First-principles data

According to HSE06 at r2SCAN's lattice, Al on Y's site next to N on O's site in cubic Y2O3 [Ia-3] (charge +3, C1 symmetry) has an average distance between the defect N atom and 2 neighboring O atoms of 1.467 Å and an average distance between the defect Al atom and 3 neighboring O atoms of 1.775 Å. At the HSE06 at r2SCAN's lattice level, a pair made of a Hf-for-Zr substitution and a N-for-O substitution (Hf_Zr–N_O) in monoclinic zirconia [#14] (defect charge +4, O site with CN = 3, C1 point symmetry) shows an average distance between the defect N atom and 2 neighboring O atoms of 1.344 Å.